With r²SCAN+SOC, we obtain for the neutral Hᵢ defect in Y₈SbAs₃Te₄ in R3̄m (32-atom supercell, referenced to the pure elements) (remark: doubtful: it includes the strain energy of another functional's geometry) a ΔEf of 0.04 eV.